- Ca2MgCu3As4 in C222, Cu-site Ag (Ag_Cu) (4-fold site), 1 in every 9 substituted: hybrid DFT (HSE06) density of states N(E) averaged over approximately E_F ± 0.4 eV 0.089 states/eV per atom
- NbWMoS6 in P3m1, Nb-site Ta (Ta_Nb), 1 in every 4 substituted: r2SCAN+D3(BJ) (remark: doubtful: the cells may differ in a second way, such as a distortion that only some of them made, so their differences needn't come from the stated change) density of states N(E) averaged over approximately E_F ± 0.4 eV 0.236 states/eV per atom
- Ti2AlN MAX phase, Al-site As (As_Al), 1 in every 8 substituted: r2SCAN+SOC density of states N(E) averaged over approximately E_F ± 0.4 eV 0.417 states/eV per atom
- Ta3WCu4Al4 in Cm, Hf substituting for Ta (next to 7 Al, 5 Cu, 1 Ta and 3 W), 1 in 9: HISS density of states N(E) averaged over approximately E_F ± 0.4 eV 0.284 states/eV per atom
- TaB in Cmcm, B-site Cl (Cl_B), 25% Cl substitution: DFT-PBEsol (remark: doubtful: it relaxed to a cell whose proportions differ from the given one's by over 8%) density of states N(E) averaged over approximately E_F ± 0.4 eV 0.402 states/eV per atom
- NiAgCu2 in I4/mmm: r2SCAN+rVV10 density of states N(E) averaged over approximately E_F ± 0.4 eV 0.583 states/eV per atom
- Hf3Ge2 in P4/mbm, Co substituting for Hf (4-fold site), 1 in 18: r2SCAN+rVV10 density of states N(E) averaged over approximately E_F ± 0.4 eV 0.532 states/eV per atom, spin polarization around the Fermi energy 0.19 %, net spin magnetic moment per cell 1.874 μB, highest spin moment of any atom 1.956 μB
- V3W5 in Im-3m: DFT (r2SCAN) density of states N(E) averaged over approximately E_F ± 0.4 eV 0.626 states/eV per atom
- Sr3Zn2Sn2 in Immm: optB86b-vdW density of states N(E) averaged over approximately E_F ± 0.4 eV 0.513 states/eV per atom
- Ti4ZnGe7 in I-4m2: MN12-L density of states N(E) averaged over approximately E_F ± 0.4 eV 0.380 states/eV per atom
- Sc2V3O8 in C2/m, O-site Cl (Cl_O) (next to 1 Sc and 2 V), 1 in every 16 substituted: DFT (r2SCAN) (remark: doubtful: the average over energy may be far from the value at the Fermi level itself, and can even change the other way) density of states N(E) averaged over approximately E_F ± 0.4 eV 0.256 states/eV per atom
- Y4Pd3Ge in Pmm2: hybrid DFT (HSE06) density of states N(E) averaged over approximately E_F ± 0.4 eV 0.555 states/eV per atom